Simulation summary

compound, symmetry, system, functional, remark, surface formation energy [J m-2]
Ti3VFe4, "P4/mmm, tetragonal", "(110) facet, 8.2 Å film", GGA-PBEsol, -, 2.70
Mn2FeGe, F-43m, "(110) surface, 4.0 Å film", r²SCAN, doubtful, 1.11
MgLaPdAg, R3m, "(11-20) surface, 4.6 Å film", HSE, doubtful: it includes the strain energy of another functional's geometry, 0.89
Zr2NbAu, "P4/mmm, tetragonal", "(110) facet, 4.8 Å film", r²SCAN, -, 1.67
Ti4WRu3, "P4/mmm, tetragonal", "(110) facet, 6.5 Å film", PET-MAD-S 1.6 (machine-learned potential), -, 2.89
Mg5In2Ga, "I4/mmm, tetragonal", "(100) facet, 6.7 Å film", GGA-PBEsol, -, 0.71
GaAlAsSb, "Pmm2, orthorhombic", "(010) facet, 14.6 Å film", SevenNet-l3i5 (machine-learned potential), -, 0.48
BiF3, "Cmcm, orthorhombic", "(001) facet, 10.9 Å film", HISS+SOC, doubtful: it includes the strain energy of another functional's geometry, 0.28
MgYPd, "Pnma, orthorhombic", "(001) facet, 12.8 Å film", GGA-PBEsol, -, 1.27
YRhPdIn, "F-43m, cubic", "(110) facet, 4.7 Å film", HSE, doubtful: it includes the strain energy of another functional's geometry, 0.98
In2GaAl2Sb5, "I-4m2, tetragonal", "(100) facet, 6.7 Å film", GGA-PBEsol, -, 0.56
Fr2TlRhF6, Fm-3m, "(110) surface, 13.1 Å film", r2SCAN+SOC, -, 0.29